DFT results

formula & space group & functional & result \\
\hline
tetragonal Rh$_{4}$Ga$_{3}$Sn & No. 139 & DFT (r2SCAN) & field gradient Vzz (Rh) 2.38 ×10²¹ V/m²; field gradient's asymmetry (Rh) 0.29; field gradient Vzz (Sn) -9.00 ×10²¹ V/m²; field gradient's asymmetry (Sn) 0.00 \\
imiterite (Ag$_{2}$HgS$_{2}$) & - & DFT (r2SCAN) & field gradient Vzz (Ag) 13.4 ×10²¹ V/m²; field gradient's asymmetry (Ag) 0.87; field gradient Vzz (S) 9.30 ×10²¹ V/m²; field gradient's asymmetry (S) 0.27; quadrupole coupling size (S) 15.6 MHz; highest NQR line (S) 7.90 MHz \\
triclinic C$_{11}$H$_{17}$N$_{5}$O & No. 2 & r2SCAN+rVV10 & field gradient Vzz (O) -13.2 ×10²¹ V/m²; field gradient's asymmetry (O) 0.48; quadrupole coupling size (O) 8.18 MHz; highest NQR line (O) 2.36 MHz \\
monoclinic cobalt tetrafluoroborate & No. 15 & r2SCAN+U+rVV10 & field gradient Vzz (Co) -6.08 ×10²¹ V/m²; field gradient's asymmetry (Co) 0.76; quadrupole coupling size (Co) 61.8 MHz; highest NQR line (Co) 12.4 MHz; field gradient Vzz (B) -0.83 ×10²¹ V/m²; field gradient's asymmetry (B) 0.05 \\
Rb2LiCrCl6 & P-3m1 & r2SCAN+U+rVV10 & field gradient Vzz (Rb) 2.03 ×10²¹ V/m²; field gradient's asymmetry (Rb) 0.00; quadrupole coupling size (Rb) 6.55 MHz; highest NQR line (Rb) 3.27 MHz; field gradient Vzz (Li) 0.044 ×10²¹ V/m²; field gradient's asymmetry (Li) 0.00 \\
monoclinic RbMgTiBr$_{6}$ & No. 15 & r2SCAN+U+rVV10 & field gradient Vzz (Rb) -2.61 ×10²¹ V/m²; field gradient's asymmetry (Rb) 0.15; quadrupole coupling size (Rb) 8.42 MHz; highest NQR line (Rb) 4.22 MHz; field gradient Vzz (Mg) 0.107 ×10²¹ V/m²; field gradient's asymmetry (Mg) 0.79 \\
Ce2YNi2Si2 & R-3m & DFT (r2SCAN) & field gradient Vzz (Si) 2.59 ×10²¹ V/m²; field gradient's asymmetry (Si) 0.00 \\
tetragonal BaCa$_{2}$Al & No. 99 & DFT (r2SCAN) & field gradient Vzz (Ba) -5.24 ×10²¹ V/m²; field gradient's asymmetry (Ba) 0.00; quadrupole coupling size (Ba) 29.9 MHz; highest NQR line (Ba) 14.9 MHz; field gradient Vzz (Al) -1.09 ×10²¹ V/m²; field gradient's asymmetry (Al) 0.00 \\
TaNi2Te2Se & P21/m & r2SCAN+rVV10 & field gradient Vzz (Ta) -13.2 ×10²¹ V/m²; field gradient's asymmetry (Ta) 0.22; quadrupole coupling size (Ta) 1010 MHz; highest NQR line (Ta) 215 MHz; field gradient Vzz (Se) 12.4 ×10²¹ V/m²; field gradient's asymmetry (Se) 0.14 \\
orthorhombic ScZnIn$_{2}$ & No. 40 & DFT (r2SCAN) & field gradient Vzz (Sc) 1.54 ×10²¹ V/m²; field gradient's asymmetry (Sc) 0.42; quadrupole coupling size (Sc) 8.20 MHz; highest NQR line (Sc) 1.72 MHz; field gradient Vzz (Zn) 1.73 ×10²¹ V/m²; field gradient's asymmetry (Zn) 0.89 \\
orthorhombic Rh$_{3}$B$_{2}$ & No. 43 & DFT (r2SCAN) & field gradient Vzz (B) 0.47 ×10²¹ V/m²; field gradient's asymmetry (B) 0.65; quadrupole coupling size (B) 0.459 MHz; highest NQR line (B) 0.245 MHz \\
triclinic BaBi$_{2}$F$_{12}$ & No. 1 & r2SCAN+rVV10 & field gradient Vzz (Ba) 7.94 ×10²¹ V/m²; field gradient's asymmetry (Ba) 0.84; quadrupole coupling size (Ba) 45.3 MHz; highest NQR line (Ba) 25.2 MHz \\
orthorhombic Y$_{3}$Pt$_{2}$Si$_{2}$ & No. 63 & DFT (r2SCAN) & field gradient Vzz (Si) 2.55 ×10²¹ V/m²; field gradient's asymmetry (Si) 0.26 \\
Pt15Zn4Sb & P4/mmm & DFT (r2SCAN) & field gradient Vzz (Sb) 6.84 ×10²¹ V/m²; field gradient's asymmetry (Sb) 0.00; quadrupole coupling size (Sb) 89.9 MHz; highest NQR line (Sb) 27.0 MHz \\
LaRu4P3 & P4/mmm & DFT (r2SCAN) & field gradient Vzz (La) -10.1 ×10²¹ V/m²; field gradient's asymmetry (La) 0.00; quadrupole coupling size (La) 50.5 MHz; highest NQR line (La) 10.8 MHz; field gradient Vzz (Ru) 3.01 ×10²¹ V/m²; field gradient's asymmetry (Ru) 0.25 \\
orthorhombic Ba$_{3}$Hg$_{10}$In & No. 71 & DFT (r2SCAN) & field gradient Vzz (In) -9.86 ×10²¹ V/m²; field gradient's asymmetry (In) 0.07; quadrupole coupling size (In) 184 MHz; highest NQR line (In) 30.7 MHz \\
orthorhombic Sc$_{4}$GeSiN & No. 63 & DFT (r2SCAN) & field gradient Vzz (N) 3.07 ×10²¹ V/m²; field gradient's asymmetry (N) 0.00; quadrupole coupling size (N) 1.52 MHz; highest NQR line (N) 1.14 MHz \\
rhombohedral Ag6RuF12 (silver ruthenium fluoride) & R-3 & DFT (r2SCAN) & field gradient Vzz (Ag) 3.38 ×10²¹ V/m²; field gradient's asymmetry (Ag) 0.67; field gradient Vzz (Ru) 5.83 ×10²¹ V/m²; field gradient's asymmetry (Ru) 0.00; quadrupole coupling size (Ru) 64.8 MHz; highest NQR line (Ru) 19.4 MHz \\
tetragonal CaAu$_{2}$Sn$_{2}$ & No. 129 & DFT (r2SCAN) & field gradient Vzz (Ca) 0.78 ×10²¹ V/m²; field gradient's asymmetry (Ca) 0.00; quadrupole coupling size (Ca) 0.769 MHz; highest NQR line (Ca) 0.165 MHz \\
SrPt2Cd4 & P42/mnm & DFT (r2SCAN) & field gradient Vzz (Sr) -2.48 ×10²¹ V/m²; field gradient's asymmetry (Sr) 0.84; quadrupole coupling size (Sr) 18.3 MHz; highest NQR line (Sr) 2.86 MHz; field gradient Vzz (Cd) 11.8 ×10²¹ V/m²; field gradient's asymmetry (Cd) 0.45 \\
hexagonal La$_{3}$RhGa$_{3}$Sn$_{2}$ & No. 189 & DFT (r2SCAN) & field gradient Vzz (Ga) -8.11 ×10²¹ V/m²; field gradient's asymmetry (Ga) 0.17; quadrupole coupling size (Ga) 33.5 MHz; highest NQR line (Ga) 16.9 MHz; field gradient Vzz (Sn) -21.7 ×10²¹ V/m²; field gradient's asymmetry (Sn) 0.00 \\
rhombohedral ThPuP$_{2}$ & No. 166 & DFT (r2SCAN) & field gradient Vzz (Th) 0.56 ×10²¹ V/m²; field gradient's asymmetry (Th) 0.00; quadrupole coupling size (Th) 41.8 MHz; highest NQR line (Th) 12.5 MHz; field gradient Vzz (P) -0.11 ×10²¹ V/m²; field gradient's asymmetry (P) 0.00 \\
triclinic C$_{14}$H$_{20}$ClIrN$_{2}$S & No. 2 & r2SCAN+rVV10 & field gradient Vzz (S) 18.9 ×10²¹ V/m²; field gradient's asymmetry (S) 0.15; quadrupole coupling size (S) 31.6 MHz; highest NQR line (S) 15.9 MHz; field gradient Vzz (Cl) 12.4 ×10²¹ V/m²; field gradient's asymmetry (Cl) 0.13 \\
triclinic KScHBP$_{2}$O$_{9}$ & No. 2 & DFT (r2SCAN) & field gradient Vzz (B) 0.31 ×10²¹ V/m²; field gradient's asymmetry (B) 0.22; quadrupole coupling size (B) 0.306 MHz; highest NQR line (B) 0.154 MHz \\
hexagonal Sc$_{10}$In$_{3}$Bi$_{3}$ & No. 189 & DFT (r2SCAN) & field gradient Vzz (In) 11.5 ×10²¹ V/m²; field gradient's asymmetry (In) 0.35; quadrupole coupling size (In) 215 MHz; highest NQR line (In) 35.5 MHz; field gradient Vzz (Bi) 24.6 ×10²¹ V/m²; field gradient's asymmetry (Bi) 0.05 \\
orthorhombic Ba$_{2}$ZnAl$_{5}$ & No. 63 & DFT (r2SCAN) & field gradient Vzz (Zn) 5.78 ×10²¹ V/m²; field gradient's asymmetry (Zn) 0.06; quadrupole coupling size (Zn) 17.1 MHz; highest NQR line (Zn) 5.11 MHz \\
SrSn5Se6 & C2/m & r2SCAN+rVV10 & field gradient Vzz (Sr) -0.26 ×10²¹ V/m²; field gradient's asymmetry (Sr) 0.16; quadrupole coupling size (Sr) 1.95 MHz; highest NQR line (Sr) 0.325 MHz \\
hexagonal La3MnInS7 (lanthanum manganese indium sulfide) & P63 & DFT (r2SCAN) & field gradient Vzz (La) 9.67 ×10²¹ V/m²; field gradient's asymmetry (La) 0.99; quadrupole coupling size (La) 48.1 MHz; highest NQR line (La) 9.23 MHz; field gradient Vzz (Mn) -0.41 ×10²¹ V/m²; field gradient's asymmetry (Mn) 0.00 \\
tetragonal CaY$_{2}$InO & No. 123 & DFT (r2SCAN) & field gradient Vzz (In) 0.03 ×10²¹ V/m²; field gradient Vzz (O) -0.30 ×10²¹ V/m²; field gradient's asymmetry (O) 0.00; quadrupole coupling size (O) 0.185 MHz; highest NQR line (O) 0.055 MHz \\
monoclinic Rb$_{2}$Bi$_{2}$(SeO$_{3}$)$_{3}$F$_{2}$ & No. 8 & DFT (r2SCAN) & field gradient Vzz (F) 6.86 ×10²¹ V/m²; field gradient's asymmetry (F) 0.07 \\
orthorhombic Sr$_{2}$NiH$_{6}$ & No. 64 & DFT (r2SCAN) & field gradient Vzz (Sr) -0.28 ×10²¹ V/m²; field gradient's asymmetry (Sr) 0.37; quadrupole coupling size (Sr) 2.03 MHz; highest NQR line (Sr) 0.335 MHz; field gradient Vzz (Ni) 2.82 ×10²¹ V/m²; field gradient's asymmetry (Ni) 0.21 \\
monoclinic Ba$_{2}$Ir$_{2}$In$_{3}$Sn & No. 8 & DFT (r2SCAN) & field gradient Vzz (Sn) 11.8 ×10²¹ V/m²; field gradient's asymmetry (Sn) 0.38 \\